| crystal | space group | system | theory | ΔEf [eV] |
|---|---|---|---|---|
| Sr2Ir3PtGa4 | P-4m2, tetragonal | neutral Pt_Ga (site 1 of 3), 30 atoms per supercell, pure elements as reference | DFT (PBEsol) | 1.16 |